Calculated properties

c-diindium trioxide, Au(In) center, on the In site with 6 O neighbours at a mean 2.18 Å, net spin 0 μB at charge +2 and 1 μB at charge +1
functional: HISS
remark: one charge is never the lowest (negative U); the carrier changes its orbital on the way; the host also self-traps holes; such barriers missed their lab check, and real ones can be far lower
classical activation energy for hole capture at charge +1, from the CC diagram: 0.02 eV
Marcus hole-capture barrier, q = +1: 0.02 eV

bare Ru(0001), band of the scissor of CH2 bonded to C and Ru (mixed with the antisymmetric deformation of CH3 bonded to Pt; C-C stretch of CH2 bonded to C and Ru; one mode per cell) at the reacting site after the step Pt(MeCp)Me3 → C9H15Pt* + H* (Pt(MeCp)Me3 dissociates at a C-H bond of the ring's methyl), 1.0 nm² cell
functional: GGA-PBEsol
remark: not checked against measurements; the product may have lower forms
per-cell infrared absorption intensity for light polarized normal to the surface: 0.9 km/mol

α-cristobalite SiO2(101) with 4.9 single silanols per nm², band of the antisymmetric C-H stretch of CH3 bonded to N (the lower in wavenumber of 2 such; 5 modes per cell) at the reacting site after the step O-SiMe3* + ZrCp(NMe2)3 → O-Zr(C5H5)(NMe2)2* + SiMe3(NMe2) (earlier: SiMe3(NMe2) binds at O-H and loses NMe2 as HNMe2), 1.6 nm² cell
functional: rev-vdW-DF2
remark: the product may have lower forms
average interatomic distance in the bonds that stretch: 1.109 angstrom

homogeneous gas-phase protolytic reaction between Ta(CH₃)₃Cl₂ and CH₃OH producing Ta(CH₃O)(CH₃)₃Cl and HCl
functional: CCSD(T)//ωB97X-D3(BJ)
remark: the same calculation in ωB97M-V missed its lab check on activation energies; its basis overbinds saddles with such heavy atoms, so the barrier is probably too low
singlet TS enthalpy relative to isolated reactants (T = 298 K): 16.0 kJ mol⁻¹

intermediate in the aqueous cleavage of the Si-O bond of Si(OH)2-O in the ring Si(OH)2O(SiH2O)3 (a cluster model of SiO2) by water (helped by NH3), 3 further explicit waters, etchant at 1 mol/L, associative path; at this point: adduct
functional: B3LYP-D4/C-PCM
Si–O distance to the leaving group: 1.765 angstrom

the product complex of the gas-phase protolysis Ir(Me-amd)(CO)2 + HCl → IrCl(CO)2 + HMe-amd, singlet; HMe-amd: N,N'-dimethylacetamidine, Me-amd: N,N'-dimethylacetamidinate
functional: PW6B95-D3(BJ)//ωB97X-D3(BJ)
remark: not checked against measurements
enthalpy relative to the separated reactants at 298 K: -124.6 kJ mol⁻¹

the reaction SiH2I2* → SiHI2* + H* on Si-terminated tetragonal MoSi2(112) precovered with 6.5 Br per nm², 1.24 nm² cell
functional: harmonic transition-state theory on rev-vdW-DF2
remark: this method missed its lab check on clean surfaces' barriers; the surface itself rearranges; the layer rearranges into a higher form than its reference, and a lower one may exist; the layer has a lower arrangement that the search missed
lg(k_rev/s⁻¹) at 300 °C, site-normalised, unit coverages: 0.3

otherwise H-covered Ge(001)-2×1, reaction Cl* + H* → HCl(g) (recombinative desorption) at facing atoms of two dimer rows (Ge-Cl and Ge-H), 2.56 nm² cell
functional: HSE06-D3(BJ)//r2SCAN+rVV10
remark: not checked against measurements; a state with two lone dangling bonds may have a lower, spin-polarized form
reaction energy including product desorption: 2.43 eV